Computed values

Zr-for-Ru substitution in amorphous Ru72B28, average over sites
functional: RPBE on r²SCAN geometries
remark: the same calculation in r2SCAN missed its lab check; a learned potential made the glass; some hops don't start from their lowest state; only 1 site gave a value; sites were chosen for an easy hop of the host's atom
Q − Q_self for the vacancy hop, with Ru as the self-diffusing atom (barrier difference less binding): -1.53 eV

Ga on Ru's site in amorphous Ru50Zr50, mean over sites
functional: r2SCAN
remark: this method missed its lab check; a learned potential made the glass; some hops differ from the host atom's; sites were chosen for an easy hop of the host's atom
Q − Q_self for the vacancy hop, with Ru as the self-diffusing atom (barrier difference less binding): 0.29 eV

Ta-for-Ru substitution in amorphous Ru80P20, average over sites
functional: RPBE on r²SCAN geometries
remark: the same calculation in r2SCAN missed its lab check; a learned potential made the glass; sites were chosen for an easy hop of the host's atom
Q − Q_self for the vacancy hop, with Ru as the self-diffusing atom (barrier difference less binding): -0.54 eV